{"formula": "monoclinic W17O47", "sg": "P2/m, no. 10", "xc": "optB88-vdW//rev-vdW-DF2", "remark": "not checked against measurements; its phonons are doubtful; open d shells are described poorly without a U", "harmonic-phonon reaction enthalpy for formation from solid W and O2 gas (298 K, 1 bar) [eV/atom]": -2.362}
{"formula": "NbO", "sg": "Pm-3m", "xc": "rev-vdW-DF2", "remark": "not checked against measurements; has imaginary modes", "harmonic-phonon reaction enthalpy for formation from solid Nb and O2 gas (298 K, 1 bar) [eV/atom]": -2.156}
{"formula": "cubic PdP3", "sg": "Im-3, no. 204", "xc": "r²SCAN+rVV10//rev-vdW-DF2", "remark": "not checked against measurements; counts from a falsely ferromagnetic state of an element", "formation enthalpy at 298 K including harmonic vibrational contributions, with solid Pd and black phosphorus as reference states [eV/atom]": -0.293}
{"formula": "hexagonal Sc5Si3", "sg": "P6_3/mcm, no. 193", "xc": "optB88-vdW//rev-vdW-DF2", "formation enthalpy at 298 K including harmonic vibrational contributions [eV/atom]": -0.772}
{"formula": "AlB2-type TaB2", "sg": "P6/mmm, no. 191", "xc": "rev-vdW-DF2", "remark": "not checked against measurements", "formation enthalpy at 298 K including harmonic vibrational contributions [eV/atom]": -0.662}